| Compound | Symmetry | Method | Remark | Result | experiment |
|---|---|---|---|---|---|
| tetragonal Heusler Rh2FeSn | - | r2SCAN | - | G-modulus 84 GPa; E 222 GPa | - |
| Bi1 Br1 Cl2 | #62 | r2SCAN+D4 | - | net magnetization 0.00 μB/atom | - |
| Au1 La1 Pd1 | #62 | r2SCAN | - | volume 22.5 Å^3/atom | - |
| Ba1 Ge1 Hg1 S4 | #40 | HSE06 | - | calculated band gap Eg 2.99 eV | - |
| F4 N1 Rb2 Ta1 | #99 | r2SCAN+rVV10 | - | volume 19.4 Å^3/atom | - |
| Ruddlesden-Popper Sr2ZrO4 | - | r2SCAN | the crystal is unstable | ΔE for O2 release 11.42 eV per molecule | - |
| Cr3 Fe2 O8 | #212 | r2SCAN+U | - | crystallographic density Dx 4.69 g/cm3; decomposition energy ΔEd (compound minus competing phases) 41 meV per atom; total density of states (TDOS) at EF 0.43 per eV per atom | - |
| Ag2 F11 Li4 | #38 | r2SCAN | - | mean altermagnetic spin-splitting energy ⟨ΔE⟩ 0.000 eV; largest altermagnetic splitting between spin-up and spin-down bands 0.00 eV; current spin polarization along the optimal direction 0.0 % | - |
| Al1 Cs2 Lu1 O4 | #82 | HSE06 | - | E_form -2.61 eV/atom | - |
| Ag1 K1 Te2 Zn1 | #67 | r2SCAN+rVV10 | - | net magnetization 0.00 μB/atom | - |
| F9 Hg3 Rb2 | #164 | r2SCAN | - | G-modulus 16.8 GPa; E 46.3 GPa | - |
| CrO2 | P41212 | r2SCAN+U | the magnetic order is undecided | net magnetization 0.67 μB/atom | CrO2 (P42/mnm): saturation moment per atom = 0.677 μB (extrapolated to 0 K) |